Simulation summary

Y2Sc4InN7 (R-3m)
functional: r²SCAN
lattice constant a: 3.290 Å
lattice constant c: 55.88 Å

monoclinic Al5P2As2Sb(010) surface (Cm, no. 8), thickness t = 4.0 Å
functional: BEEF-vdW
ionization potential: 5.9 eV

monoclinic Fe2Ni5 (C2/c, no. 15)
functional: GGA-PBEsol
lowest optical phonon at the zone centre (negative if imaginary): 139.4 cm⁻¹

monoclinic SnPb5SeS5 (Pm, no. 6)
functional: PET-OMat-S (machine-learned potential)
volume: 27 Å³ per atom

CaRuO3, (001) film, about 8 Å thick
functional: HSE
calculated band gap: 0.0 eV

tetragonal Cd4ZnTe5 (I-4m2, no. 119), V_Cd⁰ center (site 2 of 2), supercell of 30 atoms
functional: PBEsol+D3(BJ)
remark: doubtful: the moment doesn't fit the electron count, so bands are partly filled on this k-mesh
net spin moment of the cell: 0.616 μB
largest spin moment on one atom: 0.052 μB

tetragonal MgPd2Zn(110) surface (P4/mmm, no. 123), thickness t = 6.2 Å
functional: GGA-PBEsol
remark: doubtful
density of states within about 0.2 eV of the Fermi level: 0.398 states/eV per atom

monoclinic LiYW2O8 (P2/c, no. 13), Hg_Li center, substitution level 1/4
functional: GGA-PBEsol
net spin moment of the cell: 1 μB
largest spin moment on one atom: 0.179 μB

monoclinic La2AuP2O(110) surface (C2/m, no. 12), thickness t = 11.9 Å
functional: vdW-DF-C09
calculated smallest direct gap: 0.486 eV

monoclinic AgTeSe4(110) surface (P2/c, no. 13), thickness t = 7.9 Å
functional: GGA-PBEsol
density of states within about 0.2 eV of the Fermi level: 0.446 states/eV per atom

ZnReF6 (R-3), Al substituting for Zn, 1 in 4
functional: HSE
remark: doubtful: it includes the strain energy of another functional's geometry
substitution energy: -1.6 eV

Y3Sn7 (Cmmm), (100) surface, 4.4 Å film
functional: HSE
remark: doubtful
density of states within about 0.2 eV of the Fermi level: 0.286 states/eV per atom

rhombohedral LiLuC2O6 (R-3, no. 148), Zn_Li center, substitution level 1/4
functional: r²SCAN
lattice constant a: 4.795 Å
lattice constant c: 15.57 Å
mean distance from the doped site to its 6 nearest neighbours: 2.116 Å
change in volume per atom: -0.386 %

orthorhombic ScAuSnS4 (Imma, no. 74)
functional: MACE-MPA-0+D3(BJ) (machine-learned potential)
volume: 22 Å³ per atom

Al5P4Sb (Cm)
functional: HSE12s
calculated band gap: 1.2 eV

tetragonal Sr3Co2O4Cl2(101) surface (I4/mmm, no. 139), thickness t = 7.6 Å
functional: r²SCAN
remark: doubtful
work function: 3.7 eV

rhombohedral Ti3CrC4 (R-3m, no. 166), V_Ti⁰ center (site 2 of 2), vs. pure elements, 32 atoms/cell
functional: PET-OMat-S (machine-learned potential)
formation energy: 8.1 eV

tetragonal SrPd2P4 (I4/mmm, no. 139)
functional: HISS
density of states within about 0.2 eV of the Fermi level: 0.064 states/eV per atom

trigonal InAl3As2Sb2(11-20) surface (P3m1, no. 156), thickness t = 8.5 Å
functional: HSE03
ionization potential: 5.2 eV

monoclinic TaNbMo2S7Se (Cm, no. 8)
functional: r2SCAN+D3(BJ)
mean distance from Ta to its 6 nearest neighbours: 2.466 Å
mean distance from Nb to its 6 nearest neighbours: 2.453 Å

orthorhombic ScPdCu(100) surface (Cmcm, no. 63), thickness t = 4.2 Å
functional: r2SCAN+D3(BJ)-ATM
density of states within about 0.2 eV of the Fermi level: 0.671 states/eV per atom

monoclinic Mo2SeTe3 (Cm, no. 8), two-dimensional structure, thickness 1 layer
functional: rVV10
calculated smallest direct gap: 1.091 eV

monoclinic Y3Sc5N8 (Cm, no. 8), N_i⁰ center, supercell of 32 atoms
functional: r²SCAN
largest shift of a host atom: 0.596 Å

trigonal CoAuAgSn2 (P3m1, no. 156)
functional: r²SCAN
lattice constant a: 4.356 Å
lattice constant c: 5.798 Å